adsorbate-free Cu(111) surface, ordered monolayer of the carboxylic acid C13H10O2 (R-COOH → RCOO* + ½ H2, R = biphenyl-4-yl), 5.21 molecules per nm², 2 per cell
functional: r²SCAN+rVV10 on rev-vdW-DF2 geometries
remark: this kind of calculation missed its lab check; such changes were mostly too negative
work function change upon coating: -1.87 eV

Al2O3(0001) (α phase, clean surface), ordered monolayer of the amine C12H27N (R-NH2 → RNH2*, R = dodecyl), 3.41 molecules per nm², 2 per cell
functional: optB88-vdW on rev-vdW-DF2 geometries
remark: this kind of calculation missed its lab check; such changes were mostly too negative
ΔΦ (vacuum level shift, no band bending): -2.35 eV

unmodified HfO2(-111) in the monoclinic phase, ordered monolayer of the thiol C2H6S (R-SH → RS* + H*, R = ethyl, H* on a surface anion), 2.29 molecules per nm², 1 per cell
functional: optB88-vdW on rev-vdW-DF2 geometries
remark: this kind of calculation missed its lab check; such changes were mostly too negative
ΔΦ (vacuum level shift, no band bending): -0.79 eV